First-principles data

Calculations on MnTi$_{5}$S$_{10}$ (P-3m1, No. 164) with r2SCAN+rVV10 yield a bulk elastic modulus of 44 GPa.
With r2SCAN+rVV10, we obtain for CrAsSe$_{3}$ (Pnma, No. 62) a C11 of 53.6 GPa, a C12 of 32.1 GPa, a C13 of 19.7 GPa, a C22 of 112 GPa, a C23 of 19.0 GPa and a C33 of 36.5 GPa.
Calculations on Cr$_{4}$MnAl (P4/mmm, No. 123) with r²SCAN yield a bulk elastic modulus of 82 GPa.
With HSE06, we obtain for monoclinic Rb2Li2US4 (C2/m) a theoretical E$_{g}$^dir of 2.89 eV.
Calculations on Se$_{2}$O$_{2}$F$_{2}$ (C2, No. 5) with r2SCAN+rVV10 yield a conduction-band effective mass of 1.10 m₀.
With r²SCAN, we obtain for CuZnSb$_{2}$ (P-3m1, No. 164) a volume of 21 Å³ per atom.
With r²SCAN, we obtain for Rh$_{3}$InAl$_{2}$ (P4/mmm, No. 123) a CIELAB lightness L* of 76, a CIELAB a* of 0.00, a CIELAB b* (+ yellow, − blue) of 3 and a CIELAB chroma C* of 3.
Calculations on EuMn(CO3)2 (R-3) with r2SCAN+U yield a density of states effective mass for electrons of 1.5 m₀, an effective conduction band density of states (300 K) of 4.4e+19 cm⁻³, an energy difference from the first conduction band to the next with the same spin of 0.12 eV, a separation between E$_{c}$↑ and E$_{c}$↓ of 0.03 eV and an energy separation to the next valence band of the same spin of 0.00 eV.
Calculations on CdPaI$_{2}$F$_{6}$ (Cmmm, No. 65) with r2SCAN+rVV10 yield a density of states at the Fermi level with spin-orbit coupling of 0.06 per eV per atom.
Calculations on C$_{12}$H$_{12}$I$_{2}$N$_{2}$Zn (C2/c, No. 15) with r2SCAN+rVV10 yield an energy spacing of the two uppermost valence bands of 0.00 eV.
With r²SCAN, we obtain for Ga$_{3}$Al$_{2}$P$_{3}$S$_{3}$ (Pmm2, No. 25) a K/G of 1.68, a longitudinal sound velocity of 5.76 km/s, a transverse elastic wave velocity v$_{t}$ of 3.32 km/s, a mean sound speed of 3.68 km/s, a Debye temp. of 396 K and a κ$_{L}$,min of 0.90 W m⁻¹ K⁻¹.
Calculations on Cs$_{2}$Ba$_{3}$Cu$_{2}$Sb$_{2}$S$_{10}$ (C2/m, No. 12) with r2SCAN+rVV10 yield a heat of formation of -1.3 eV per atom.
Calculations on PdAu2Te4 (Imma) with r2SCAN+rVV10 yield a 4d-projected local density of states at the Fermi level per eV per palladium atom of 0.35, a 5d-projected local density of states at the Fermi level per eV per gold atom of 0.18, a 5s-projected local density of states at the Fermi level per eV per tellurium atom of 0.026 and a 5p-projected local density of states at the Fermi level per eV per tellurium atom of 0.65.
Calculations on La$_{2}$BiCuS$_{5}$ (Pnma, No. 62) with r²SCAN yield a r2SCAN E$_{g}$ w/o SOC of 1.25 eV.
Calculations on CoPdPt3 (C2/m) with r²SCAN yield a bulk elastic modulus of 228 GPa.
With r²SCAN, we obtain for MgPd$_{2}$Cu$_{2}$ (C2/m, No. 12) an avg. Bader charge (Mg) of 1.60 e, an avg. Bader charge (Pd) of -0.72 e and an avg. Bader charge (Cu) of -0.09 e.
With r2SCAN+rVV10, we obtain for Cs2HgCl (Cmcm) a heat of formation of -1.2 eV per atom.
With r2SCAN+U, we obtain for NaAg$_{2}$CuF$_{6}$ (P2$_{1}$/c, No. 14) a heat of formation of -1.8 eV per atom.
With r2SCAN+rVV10 shifted to the HSE06 gap, we obtain for C8H6N2O3 (P21/c) a long-wavelength refractive index of 1.91, a high-frequency dielectric constant ε$_{∞}$ of 3.65, a real part of the complex refractive index at 589 nm of 2.02, a long-wavelength birefringence of 0.565, a birefringence at 589 nm of 0.689 and an Abbe's number of 8.1.
Calculations on NiSi$_{3}$ (P2$_{1}$/m, No. 11) with r²SCAN yield an avg. Bader charge (Ni) of -0.86 e and an avg. Bader charge (Si) of 0.29 e.
With r²SCAN, we obtain for Y$_{3}$Mg$_{2}$Ru (Cmmm, No. 65) a C11 of 92.5 GPa, a C12 of 43.8 GPa, a C13 of 40.3 GPa, a C22 of 99.6 GPa, a C23 of 46.1 GPa and a C33 of 62.0 GPa.
Calculations on TiCu3Au4 (Pmma) with r²SCAN yield a σ$_{abs}$/V for a small spherical nanoparticle in water at λ = 400–700 nm of 11 μm²/μm³ and a σ$_{abs}$/V for a small spherical nanoparticle in water at λ = 700–1350 nm of 4.7 μm²/μm³.
With r²SCAN, we obtain for Y$_{2}$Pd$_{2}$Bi (P4/mbm, No. 127) an average interband ε₂ between 800 and 2500 nm of 26.
With r2SCAN+U, we obtain for Zn$_{2}$TiWO$_{6}$ (R3, No. 146) an energy separation to the next valence band of the same spin of 0.42 eV.